DFT results

* 4H-carborundum, substitutional vanadium on the silicon site next to interstitial carbon, 4H polytype, charge 0, spin 1/2, on the quasi-cubic site of Si, about Cs symmetry, nucleus: V with 5 C at 1.87 to 2.04 Å, part of the defect and with the most spin: HSE06 Voronoi spin population of the atom 0.766 electrons, s-projected spin magnetization within the atom's PAW sphere 0.006 electrons, site-projected net spin of p character (PAW sphere) 0.002 electrons, d-projected spin magnetization within the atom's PAW sphere 0.761 electrons
* wurtzite gallium mononitride, Au_Ga, charge 0, spin 1, about Cs symmetry, nucleus: Ga with 4 N at 1.93 to 1.95 Å, 3.32 Å from the atom with the most spin, mean of 2 alike: r2SCAN on HSE06 geometries (remark: the ground state is unsure) Voronoi spin population of the atom -0.001 electrons
* bixbyite In2O3 (Ia-3), Mo on In's site next to N on O's site, charge +1, spin 1/2, on the In site with 6 O at a mean 2.19 Å, about C1 symmetry, nucleus: Mo with 1 N at 1.76 Å and 5 O at 1.99 to 2.21 Å, part of the defect and with the most spin: HSE06 Voronoi spin population of the atom 0.881 electrons, s-projected spin magnetization within the atom's PAW sphere 0.004 electrons, d-projected spin magnetization within the atom's PAW sphere 0.798 electrons, f-orbital spin population in the atom's PAW sphere 0.001 electrons
* monoclinic hafnium(IV) oxide, Sc_Hf–Cuᵢ complex, charge -1, spin 1/2, about C1 symmetry, nucleus: Hf with 7 O at 2.03 to 2.28 Å, 4.35 Å from the atom with the most spin: DD-PBE0 on HSE06 geometries (remark: this charge is never the stable one) Voronoi spin population of the atom 0.018 electrons